Calculated properties

Crystal, Case, Theory, Quadrupole coupling eQVzz/h of ¹¹B [MHz], Field-gradient asymmetry η, Net spin on the atom (in its Voronoi cell) [electrons], Net p spin on the atom (in its PAW sphere) [electrons]
h-BN, "boron-site vacancy, at the measured lattice, charge -2, spin 1/2, about Cs symmetry, nucleus: B with 3 N at 1.43 to 1.45 Å, 3.78 Å from the atom with the most spin, mean of 2 alike", HSE06 hybrid DFT, 3.70, 0.10, 0.002, 0.001